DFT results

HfZr2S2Se4 [P3m1, No. 156] | LAK | hole mass (harmonic mean over directions): 0.313 m_e
ordered Ga0.8Al0.2As [I-4, No. 82], +1.5% biaxial strain parallel to (001) | LDA | hole mass (harmonic mean over directions): 0.092 m_e | energy relative to the unstrained cell: 3.567 meV/atom | mean in-plane stress, positive in tension: 1.693 GPa
strontium thioaluminate [I422, No. 97] | LDA | hole mass (harmonic mean over directions): 1.342 m_e | shear modulus (Hill average): 29.06 GPa | Young's modulus (Hill average): 72.28 GPa | elastic constant C11: 75.29 GPa | elastic constant C12: 25.80 GPa
skippenite (Bi2Se2Te), +2.4% strain applied along the [0001] axis | rev-vdW-DF2 (remark: doubtful: two programs disagree under rev-vdW-DF2) | hole mass (harmonic mean over directions): 0.234 m_e
LaLiCdAs2 (lanthanum lithium cadmium arsenide) [P3m1, No. 156], +1.5% equibiaxial strain in (0001), other strain components zero | mTASK | hole mass (harmonic mean over directions): 0.308 m_e
R-niobium pentoxide, -1.5% biaxial strain parallel to (100) | PBEsol | hole mass (harmonic mean over directions): 1.925 m_e | energy relative to the unstrained cell: 4.960 meV/atom | mean in-plane stress, positive in tension: -3.940 GPa
HgTl2PbBr4 (mercury thallium lead bromide) [C2/m, No. 12], -1% biaxial strain parallel to (100) | MVS | hole mass (harmonic mean over directions): 0.458 m_e
SbOBr [P4/nmm], +3% biaxial strain in the (001) plane | OFR2 | hole mass (harmonic mean over directions): 0.833 m_e
InGaSSe [Pmn21, No. 31], +2% biaxial strain parallel to (001) | GLLB-SC (remark: doubtful) | hole mass (harmonic mean over directions): 0.563 m_e
Mg2Ti2Ir2InAl [P-4m2, No. 115], +1% equibiaxial strain in (001), other strain components zero | PBEsol | hole mass (harmonic mean over directions): 0.687 m_e | median energy of the optical transitions: 2.315 eV | energy relative to the unstrained cell: 2.860 meV/atom | mean in-plane stress, positive in tension: 3.084 GPa
ferroelectric orthorhombic hafnium oxide, uniaxially strained by -2.25% along [001], zero transverse strain | mBJ | hole mass (harmonic mean over directions): 2.101 m_e
K2TeO2F4 [I4/m], on the lattice of Rb2TeO2F4 | PBEsol (remark: doubtful) | hole mass (harmonic mean over directions): 8.381 m_e
ZrPtS4 (zirconium platinum sulfide) [P2/m, No. 10], uniaxially strained by +1% along [001], zero transverse strain | TASK (remark: doubtful) | hole mass (harmonic mean over directions): 1.055 m_e
YLuAl2O6 (yttrium lutetium aluminum oxide) [P-3m1, No. 164], +1% strain applied along the [1-100] axis | TASK | hole mass (harmonic mean over directions): 1.283 m_e
Ag3NbSe2Te2 [Fmm2, No. 42] | r2SCAN (remark: doubtful) | hole mass (harmonic mean over directions): 0.536 m_e
AuCoCl3 (gold cobalt chloride) [Cmc21, No. 36] | r²SCAN+D3(BJ) (remark: doubtful) | hole mass (harmonic mean over directions): 3.376 m_e
La2PbI2 (lanthanum lead iodide) [R-3m, No. 166] | rev-vdW-DF2 (remark: doubtful: the gap is so narrow that the bands may be inverted) | hole mass (harmonic mean over directions): 0.616 m_e
NaYIn2I6 (sodium yttrium indium iodide) [R3, No. 146] | PBEsol | hole mass (harmonic mean over directions): 1.382 m_e
aluminum oxybromide [Pmmn, No. 59] | r²SCAN+D3(BJ) | hole mass (harmonic mean over directions): 1.096 m_e | shear modulus (Hill average): 35.09 GPa | Young's modulus (Hill average): 85.89 GPa | Poisson's ratio (Hill average): 0.224
C16H16N2S4 [P-1, No. 2] | rVV10 (remark: doubtful) | hole mass (harmonic mean over directions): 6.715 m_e
CH3N3O2S [P-1] | LDA (remark: doubtful) | hole mass (harmonic mean over directions): 4.340 m_e
Hf2GeSiO8 [P-4m2] | WC | hole mass (harmonic mean over directions): 3.311 m_e
LaBi2O4Cl [P4/mmm], +1% biaxial strain in the (001) plane | PBEsol+D3(BJ)-ATM (remark: doubtful) | hole mass (harmonic mean over directions): 1.548 m_e
MgAgGaSe3 (magnesium silver gallium selenide) [Cm, No. 8] | PBEsol (remark: doubtful: the gap is so narrow that the bands may be inverted) | hole mass (harmonic mean over directions): 0.772 m_e
CdBe7S5Se3 [P3m1] | vdW-DF2 | hole mass (harmonic mean over directions): 0.705 m_e | median energy of the optical transitions: 6.888 eV
CB4Cl6O [R3m, No. 160], strained +3% in shear between [0001] and [11-20] | r2SCAN (remark: doubtful) | hole mass (harmonic mean over directions): 4.335 m_e
MgCu2TiSe4 [I-4], on the lattice of MgCu2TiS4 | HSE06 (remark: doubtful) | hole mass (harmonic mean over directions): 1.234 m_e
C10H6Cl2N2S2 [P-1, No. 2], pressurized to 1 GPa | optB88-vdW | hole mass (harmonic mean over directions): 4.882 m_e
C4H5N3O2 [P1, No. 1], pressurized to 8 GPa | EV93 | hole mass (harmonic mean over directions): 1.534 m_e
GaAl7P2As6 [Pm, No. 6], +2% equibiaxial strain in (100), other strain components zero | TASK | hole mass (harmonic mean over directions): 0.331 m_e
lithium indium oxide [R-3m, No. 166] | optPBE-vdW (remark: doubtful) | hole mass (harmonic mean over directions): 1.889 m_e
InMnGaBr6 (indium manganese gallium bromide) [P312, No. 149] | MS2 | hole mass (harmonic mean over directions): 0.631 m_e | largest spin moment on one atom: 4.365 μB